r2SCAN+rVV10 run on (101) face of alpha-cristobalite SiO2 carrying 4.9 hydroxyls per square nanometre as single silanols, C atom (in C8H21HfO4; bonded to 2 H, O and C; C-O 1.42 Å, C-C 1.51 Å; one of 3 alike) of reacted Hf(OEt)4 (turned into C8H21HfO4 (with H from the slab, on O)), surface coverage 0.61 nm⁻² (remark: other products may be lower) finished: C-H bond distance = 1.10 Å, z − z(top heavy atom of the adsorbate-free surface) = 1.3 Å
r2SCAN+rVV10 run on pristine monoclinic HfO2(-111), C atom (bonded to 2 H, C and Zn) of intact adsorbed ZnEt2, surface coverage 0.76 nm⁻² finished: C-H bond distance = 1.10 Å, C-C bond distance = 1.53 Å, C-Zn bond distance = 1.98 Å, z − z(top heavy atom of the adsorbate-free surface) = 1.7 Å
r2SCAN+rVV10 run on (2×2) phase of fcc-site O on Ir(111) at 1/4 ML coverage, C atom (bonded to H, O and 2 C) of intact adsorbed iPrOH, surface coverage 0.98 nm⁻² finished: C-H bond distance = 1.09 Å, C-O bond distance = 1.47 Å, C-C bond distance = 1.51 Å, z − z(top heavy atom of the adsorbate-free surface) = 2.0 Å
r2SCAN+rVV10 run on Mo(110), with half a layer of O in threefold hollows (2×1), C atom (bonded to H, O and C, and to 2 Mo of the surface) of intact adsorbed butanal, coverage 0.89 per nm² finished: C-H bond distance = 1.11 Å, C-O bond distance = 1.40 Å, C-C bond distance = 1.51 Å, shortest C–Mo_surf bond distance = 2.37 Å, largest C(adsorbate)–Mo(surface) bond distance = 2.68 Å, z − z(top heavy atom of the adsorbate-free surface) = 0.9 Å
r2SCAN+rVV10 run on a-Al2O3 functionalized with OH at 7.2 groups/nm², C atom (bonded to 2 H, C and S) of intact adsorbed EtSH, surface coverage 0.90 nm⁻² (remark: one small patch, and a learned potential made the glass; the surface is metastable, as it has a lower form) finished: C-H bond distance = 1.09 Å, C-C bond distance = 1.51 Å, C-S bond distance = 1.83 Å, z − z(top heavy atom of the adsorbate-free surface) = 0.8 Å
r2SCAN+rVV10 run on clean Ru(0001), C atom (bonded to H, 2 C and Pt; one of 2 alike) of intact adsorbed Pt(MeCp)Me3, surface coverage 0.99 nm⁻² (remark: partly dissociated, with a bond stretched by over 18%; at best metastable, as a reacted form is lower) finished: C-H bond distance = 1.08 Å, minimum C–C bond length = 1.43 Å, largest bonded C–C distance = 1.48 Å, C-Pt bond distance = 2.31 Å, z − z(top heavy atom of the adsorbate-free surface) = 3.0 Å
r2SCAN+rVV10 run on gaseous pentaethoxoniobium (Nb(OEt)5), C atom (bonded to 2 H, O and C; one of 5 alike), free gas-phase molecule finished: C-H bond distance = 1.10 Å, C-O bond distance = 1.40 Å, C-C bond distance = 1.52 Å
r2SCAN+rVV10 run on β-Si3N4(0001) surface with 6.0 NH2 and 6.0 NH groups per nm², C atom (in C10H14IrO4; bonded to H and 2 C; one of 2 alike) of the adsorbed product of the step N-H* + Ir(acac)3 → N-Ir(acac)2* + Hacac, surface coverage 0.67 nm⁻² (remark: the product may have lower forms) finished: C-H bond distance = 1.08 Å, C-C bond distance = 1.40 Å, z − z(top heavy atom of the adsorbate-free surface) = 3.5 Å